| Formula | System | Functional | Remark | Quadrupole coupling C_Q of ¹⁷O [MHz] |
|---|---|---|---|---|
| amorphous InGaZnO₄ quenched at 3 K/ps | O atom (bonded to 2 In and 2 Ga at 1.91 to 2.23 Å), melt-quench model no. 1, without defects | LAK on r2SCAN geometries | such values missed their lab check; a learned potential made the glass | -1.96 |